At the LDA level, a two-dimensional structure of tantalum(IV) telluride (TaTe2) (remark: doubtful) shows a density of states within about 0.4 eV of the Fermi level of 0.755 states/eV per atom. According to r2SCAN, ordered ZrGe0.5Si1.5 (C2) has a density of states within about 0.4 eV of the Fermi level of 0.307 states/eV per atom.